Q: What does GGA-PBEsol give for rhombohedral Sb (space group #166) (uniaxial strain ε = -2% along [11-20]) (remark: doubtful: the average over energy may be far from the value at the Fermi level itself, and can even change the other way)?
A: The electronic density of states near the Fermi level (within about 0.2 eV) is 0.091 states/eV per atom.

Task: estimate the GGA-PBEsol result for TaNbW2Mo2 (space group #38) (+1.6% biaxial strain parallel to (100), zero out-of-plane strain).
Answer: electronic density of states near the Fermi level (within about 0.2 eV) 0.495 states/eV per atom, strain energy E_s 14.76 meV per atom and mean in-plane stress σ_∥ (positive = tensile) 9.169 GPa

Task: estimate the GGA-PBEsol result for rutile VO2 (uniaxial strain ε = +2% along [001]).
Answer: electronic density of states near the Fermi level (within about 0.2 eV) 0.519 states/eV per atom, spin polarization near E_F 96.00 %, maximum atom-resolved spin moment 1.016 μB, strain energy E_s 4.148 meV per atom and uniaxial stress (+ tensile, − compressive) 6.865 GPa

Task: estimate the GGA-PBEsol result for ScZrTaV (space group #25).
Answer: electronic density of states near the Fermi level (within about 0.2 eV) 1.060 states/eV per atom, ⟨v_F⟩ 3.144 10⁵ m/s, polycrystalline shear modulus in the Voigt-Reuss-Hill approximation 39.33 GPa, Young's modulus (Voigt–Reuss–Hill average) 106.1 GPa, Poisson's ratio from the Hill-averaged bulk and shear moduli 0.349 and polycrystalline longitudinal sound velocity 4.531 km/s

Q: What does GGA-PBEsol give for Ti3WSi4 (space group Pmmm)?
A: The electronic density of states near the Fermi level (within about 0.2 eV) is 0.586 states/eV per atom.

Task: estimate the r²SCAN result for Sr2FeTaO6 (space group P4/mmm) (+1.6% uniaxial strain along [100], other dimensions held).
Answer: electronic density of states near the Fermi level (within about 0.2 eV) 0.137 states/eV per atom, spin polarization near E_F -67.16 %, maximum atom-resolved spin moment 4.015 μB, strain energy E_s 3.289 meV per atom and uniaxial stress (+ tensile, − compressive) 5.354 GPa

As measured, FePt (CuAuI type, P4/mmm) has an ordered moment of 2.8 μB (for Fe, 300 K, ordered, moment parallel to c, neutron diffraction).
Task: estimate the PW91 result for FePt (space group #187).
Answer: electronic density of states near the Fermi level (within about 0.2 eV) 0.899 states/eV per atom, ⟨v_F⟩ 3.633 10⁵ m/s, spin polarization near E_F -60.14 % and maximum atom-resolved spin moment 2.917 μB

Task: estimate the r2SCAN+rVV10 result for MnFeCo3Ni3 (space group P-4m2) (-3% biaxial strain in the (001) plane).
Answer: electronic density of states near the Fermi level (within about 0.2 eV) 0.554 states/eV per atom, spin polarization near E_F -43.38 % and maximum atom-resolved spin moment 3.549 μB